| Compound | Symmetry | Case | Method | Remark | Result |
|---|---|---|---|---|---|
| single Ru adatom on W(110) with In in a quarter of its top layer | - | - | r²SCAN+rVV10 | the added element's arrangement is assumed | minimum adatom–W distance in the ground-state adsorption geometry 2.44 Å; h<sub>ad</sub> at the global-minimum site (zero at the clean surface's outermost atom) 1.10 Å; Bader charge at the lowest-energy site -0.67 e; abs(m<sub>s</sub>) of the adatom from Hirshfeld partitioning, lowest-energy adsorption site 0.00 μB |
| Ta3Ga surface alloy on Ta(110), confined to the top layer | - | - | GGA-PBEsol | the added element's arrangement is assumed | work function Φ 4.5 eV |
| N<sub>2</sub>O adsorbate on θ-TaN(0001) with 100% NH occupancy of the next N layer sites | - | coverage 1.12 per nm², reacted: split into N2 (unbound) and O (on Ta), 1 N-O bond opened | rev-vdW-DF2 | not checked against measurements; an idealized termination; other products may be lower | reactive adsorption energy from the gas (negative if exothermic) -2.53 eV |
| solid Ga(C7H9N)Cl3 (C7H9N has SMILES Cc1cncc(C)c1) | - | molecular solid, P-1, 2 f.u. per primitive cell | rev-vdW-DF2 | - | ρ<sub>calc</sub> 1.750 g cm⁻³; lowest Γ-point optical phonon wavenumber 21 cm^-1 |
| Ca<sub>5</sub>Pb<sub>3</sub> | P6<sub>3</sub>/mcm | r2SCAN-relaxed structure | r²SCAN | - | a-axis ρ₀λ figure of merit in the constant-mean-free-path approximation 72.2 ×10⁻¹⁶ Ω m²; product of bulk resistivity and electron mean free path for current along c, with constant mean free path 17.2 ×10⁻¹⁶ Ω m²; ratio λ/⟨σ⟩ of mean free path to direction-averaged conductivity (constant λ) 35.0 ×10⁻¹⁶ Ω m² |
| OH⁻ pathway for Si–N cleavage of the SiO_xN_y model cluster Si(OSiH<sub>3</sub>)<sub>2</sub>(NH<sub>2</sub>)-NHSiH<sub>3</sub> in water | - | with 3 extra explicit water molecules and 1 M etchant, via an associative route | ωB97M-V/C-PCM//B3LYP-D4 | this method missed its lab check; probably overstates the barrier, as another protonated group would leave first; ωB97M-V's Si-N barriers are far below those from measured etch rates | free energy of activation ΔG<sub>act</sub> (25 °C, max. rise from reactants or any prior minimum, even off-path) 47.6 kJ mol⁻¹; log10 of the Eyring rate constant per bond (s⁻¹) at 25 °C and 1 M etchant 4.5 |
| a-SiO<sub>2</sub> slab with 4.1 surface OH per nm² | - | (1-ethyl-1,4-cyclohexadiene)(ethylbenzene)ruthenium adsorbed on a full inhibitor layer of bis(dimethylamino)dimethylsilane (bound by SiMe2(NMe2)2 + H* → SiC4H12N* + C2H7N; 2.1 per nm²), in-plane cell area 1.45 nm² | optB88-vdW//r²SCAN+rVV10 | not checked against measurements; one patch of a glass that a learned potential made; the slab has a lower form | energy of molecular adsorption, with negative values meaning bound -1.21 eV |
| second transition state in the aqueous cleavage of the Si-O bond of Si(OSi(OH)3)(OH)2-OSi(OH)3 (a cluster model of SiO2) by acid hydrolysis with H3O⁺ | - | 3 further explicit waters, etchant at 1 mol/L, associative path; at this point: Si-O breaks and 2 H transfers | B3LYP-D4/C-PCM | - | Si–O distance to the leaving group 2.118 Å; imag. freq. (abs. value) 472 cm^-1 |
| α-TeO2 | P41212 | In on Te's site | r²SCAN with HSE06 band edges | a further charge may be stable | highest stable charge state -1 e; minimum stable charge state -3 e |
| Al at the coincidence boundary between Cu (001) and TiN (001) | - | solute replacing the most compressed Cu atom, one per 0.83 nm², 13:9 surface-cell coincidence, 33.7° rotation, strain on TiN 1.5% and 1.5% | r²SCAN | not checked against measurements; an idealized interface, with no sites tried inside the TiN | segregation energy from substitutional solution in bulk copper (negative when the solute is bound) -0.09 eV |
| freestanding HfO<sub>2</sub> membrane with (001) faces and 6 cation layers, derived from the monoclinic P21/c polymorph | - | 1×2 in-plane supercell, unpassivated | r²SCAN+rVV10 | not checked against measurements; the k-mesh can miss a band edge | E<sub>vac</sub> − E<sub>CBM</sub>(bulk) averaged over both faces 3.51 eV |
| reaction cyclo[C(CF3)CHC(CF3)OSiO]* → SiOC(CF3)(CHC(CF3)(O))* on Rh(211) | - | - | r²SCAN+rVV10//rev-vdW-DF2 | the same calculation in rev-vdW-DF2 missed its lab check; the slab's lower magnetic state isn't used | intrinsic activation energy of the surface step, from the adsorbed reactant 0.58 eV |
| reaction Mo(CH2CHCH2)Cp(CO)* → MoCp(CO)* + CH2CHCH2* on Mo(321) | - | - | RPBE//rev-vdW-DF2 | this method puts whole depositions too far uphill | reaction energy with each species adsorbed separately -1.13 eV |
| non-crystalline In–Ga–Zn oxide with [In]:[Ga]:[Zn] = 1:3:6 | - | O atom (bonded to 3 Ga; 2.87 Å from the defect) at an O vacancy holding one H (charge +1; as H on metal; the missing O was bonded to 2 Ga and 2 Zn; nearest metals Ga at 1.8 Å, Ga at 2.3 Å, Zn at 2.3 Å, Zn at 2.5 Å and Zn at 3.2 Å) | LAK on r²SCAN geometries | such values missed their lab check; a learned potential made the glass | ¹⁷O C_Q 5.39 MHz |
| an N vacancy near the interface of Al2O3 on Al0.25Ga0.75N(0001) | - | 1.5 Å into the Al0.25Ga0.75N from interface 1, the Ga face, (0001), of Al0.25Ga0.75N against Al2O3, at a site bonded to 1 Al + 3 Ga | r²SCAN | one site in one model; the defect moves or rebonds away from this site; not converged with the cell's size; the same calculation in HSE06 missed its lab check | thermodynamic charge transition level ε(+3/+1) referenced to the Al<sub>0.25</sub>Ga<sub>0.75</sub>N valence band maximum 1.02 eV |
| RP-structured Sr<sub>4</sub>Ti<sub>3</sub>O<sub>10</sub> | - | epitaxial (001) film fully strained on SrRuO<sub>3</sub>, I4/mmm phase | HSE06 on r²SCAN+rVV10 geometries | not checked against measurements | theoretical band gap 3.4 eV |
| sphalerite-type cadmium telluride | - | Sn on the Te site (Sn<sub>Te</sub>), chemical potentials referenced to the elemental phases | HSE | not checked against measurements | ΔE<sub>f</sub>(q = -2) with the Fermi energy at the VBM 5.64 eV |
| CuAl<sub>2</sub> (copper dialuminide) | I4/mcm | freestanding 0.57-nm-thick (110)-oriented thin film, 5-atomic-layer slab with two Al-terminated surfaces, each cleaved 1.35 Å above the underlying Al layer, top side carrying an ordered O adlayer of 4.9 × 10¹⁴ atoms/cm² | RPBE on rescaled r²SCAN geometries | not checked against measurements | energy of adsorption per oxygen atom from 1/2 O<sub>2</sub>, negative when bound, neglecting zero-point vibrations -3.81 eV |
| NiSi | Pnma | free-standing 1.84 nm thick (010) film, 11 atomic layers, with 3.5 O atoms/nm² adsorbed in an ordered layer on the top face, 300 K, current along [100] | RPBE on rescaled r²SCAN geometries | not checked against measurements | ballistic conductance per unit width for a Fermi level shift of -0.2 eV 10.1 G₀/nm; ballistic conductance per unit width for a Fermi level shift of -0.1 eV 10.8 G₀/nm; ballistic conductance per unit width for a Fermi level shift of +0.1 eV 12.4 G₀/nm; ballistic conductance per unit width for a Fermi level shift of +0.2 eV 12.5 G₀/nm |
| PdSbTe | P2<sub>1</sub>3 | r2SCAN-relaxed structure | HSE06 + Boltzmann transport with a constant mean free path | the same calculation in r2SCAN missed its lab check; the mean Hall coefficient's sign depends on the scattering that is assumed | low-field Hall coefficient R<sub>0</sub> at T = 295 K 1.05 ×10⁻¹⁰ m³/C |
| penetration of atomic fluorine into the silicon-terminated (10-12) surface of TaSi<sub>2</sub> | - | 1.0 F/nm², most stable site at depth ≤ 2.15 Å → most stable site at 2.15–4.3 Å depth | rev-vdW-DF2 + harmonic transition-state theory | not checked against measurements; a host atom moved far off its site; the saddle leads to a state with a displaced host atom | log10 k (k in s⁻¹) at 200 °C 0.0; log10 k (k in s⁻¹) at 300 °C 2.2; log10 k (k in s⁻¹) at 400 °C 3.8 |
| a-InGaZnO<sub>4</sub> (low density, 5.53 g/cc) | - | Ga atom (bonded to 4 O at 1.84 to 1.86 Å), undefected host, quenched structure no. 6 | r²SCAN | such values missed their lab check; a learned potential made the glass | NQCC C_Q for Ga-71 -17.3 MHz; EFG asymmetry parameter η 0.32 |
| chlorine-containing Σ = 7 (321)[-111] symmetrical tilt boundary in face-centred cubic Ir | - | solute in place of Ir, solute density per area 1.21 nm⁻² | r²SCAN | - | closest Cl-Ir approach 2.34 Å; Bader-analysis charge state of the chlorine solute (negative = electrons gained) -0.33 e; grain boundary expansion relative to the clean boundary, measured along the boundary normal 0.04 Å |
| the reaction RuCl2(CO)2* → RuCl2(CO)* + CO* on Ru(0001) precovered with 9.8 O per nm² | - | 1.02 nm² cell | optB88-vdW//rev-vdW-DF2 | the same calculation in rev-vdW-DF2 missed its lab check on clean surfaces' barriers; the layer rearranges into a higher form than its reference, and a lower one may exist; the barrier may be too high, as the path starts above the reactants' lowest state | activation energy of the reverse reaction from the separately adsorbed products 1.20 eV |